Simulation summary

Crystal	Symmetry	Theory	Average partial charge on vanadium by Bader partitioning [e]	Average partial charge on rhodium by Bader partitioning [e]	Average partial charge on gold by Bader partitioning [e]
AuRh$_2$V$_2$	P4/mbm	r²SCAN	1.20	-0.93	-0.54